Simulation summary

the gas-phase dissociative ionization e⁻ + MoO(acac)2 → Mo(acac)2⁺ + O + 2 e⁻, acac: acetylacetonato / PBE0-D3(BJ)//ωB97X-D3(BJ) (remark: not checked against measurements) / thermochemical threshold at 0 K 11.56 eV
reaction IrOCl4(g) + e⁻ → IrOCl3⁺(g) + Cl⁻(g) + e⁻ / CCSD(T)//ωB97X-D3(BJ) (remark: not checked against measurements; some of this molecule's thresholds have a large triples correction) / thermochemical threshold at 0 K 7.81 eV
the gas-phase dissociative ionization e⁻ + (SiMe2O)3 → C5H15O3Si3 (SMILES C[Si]1O[Si](C)(C)O[Si](C)(C)O1) + CH3⁺ + 2 e⁻, parent molecule: hexamethylcyclotrisiloxane / ωB97M-V//ωB97X-D3(BJ) (remark: not checked against measurements) / thermochemical threshold at 0 K 13.91 eV
gas-phase dissociative electron attachment e⁻ + ZnEt(NCO) → ZnEt⁻ + NCO / ωB97M-V//ωB97X-D3(BJ) (remark: not checked against measurements) / thermochemical threshold at 0 K 3.77 eV
the gas-phase dissociative electron attachment e⁻ + SnFBr → SnBr⁻ + F / PBE0-D3(BJ)//ωB97X-D3(BJ) (remark: not checked against measurements) / thermochemical threshold at 0 K 3.47 eV
the gas-phase ion-pair formation e⁻ + WF(OH) → W(OH)⁺ + F⁻ + e⁻ / PBE0-D3(BJ)//ωB97X-D3(BJ) (remark: not checked against measurements; a ground state's spin is unsure) / thermochemical threshold at 0 K 10.16 eV
the gas-phase ion-pair formation e⁻ + In(acac) → In⁺ + acac⁻ + e⁻, acac: acetylacetonato / ωB97M-V//ωB97X-D3(BJ) (remark: not checked against measurements) / thermochemical threshold at 0 K 6.89 eV
gas-phase EI fragmentation pathway AsFCl + e⁻ → AsCl + F⁺ + 2e⁻ / PBE0-D3(BJ)//ωB97X-D3(BJ) (remark: not checked against measurements) / thermochemical threshold at 0 K 21.71 eV
gas-phase ion-pair formation e⁻ + AlH3(NMe3) → AlH2(NMe3)⁺ + H⁻ + e⁻ / CCSD(T)//ωB97X-D3(BJ) (remark: not checked against measurements) / thermochemical threshold at 0 K 8.27 eV
gas-phase dissociative ionization e⁻ + C6H5I → C6H4I (SMILES Ic1[c]cccc1) + H⁺ + 2 e⁻, parent molecule: iodobenzene / PBE0-D3(BJ)//ωB97X-D3(BJ) / thermochemical threshold at 0 K 18.31 eV
dissociative electron capture by gaseous CHF2 to give CF2⁻ and atomic hydrogen / PBE0-D3(BJ)//ωB97X-D3(BJ) (remark: not checked against measurements) / thermochemical threshold at 0 K 2.58 eV
gas-phase ion-pair formation e⁻ + CrO2HEt → Cr(O)HEt⁺ (rearranged) + O⁻ + e⁻ / CCSD(T)//ωB97X-D3(BJ) (remark: not checked against measurements; some of this molecule's thresholds have a large triples correction) / thermochemical threshold at 0 K 11.13 eV
the gas-phase dissociative ionization e⁻ + AlH(OSiH3) → Al(OSiH3) + H⁺ + 2 e⁻ / ωB97M-V//ωB97X-D3(BJ) (remark: not checked against measurements) / thermochemical threshold at 0 K 14.73 eV
gas-phase ion-pair formation e⁻ + Al(EtCp) → Al⁺ + EtCp⁻ + e⁻ / CCSD(T)//ωB97X-D3(BJ) (remark: not checked against measurements) / thermochemical threshold at 0 K 8.19 eV
gas-phase dissociative ionization e⁻ + AlMe2(OPh) → AlMe(OPh)⁺ (rearranged) + CH3 + 2 e⁻ / B2GP-PLYP-D3(BJ)//ωB97X-D3(BJ) (remark: not checked against measurements) / thermochemical threshold at 0 K 9.84 eV
the gas-phase ion-pair formation e⁻ + Sn(OH)4 → Sn(OH)3⁺ + OH⁻ + e⁻ / B2GP-PLYP-D3(BJ)//ωB97X-D3(BJ) (remark: not checked against measurements) / thermochemical threshold at 0 K 10.05 eV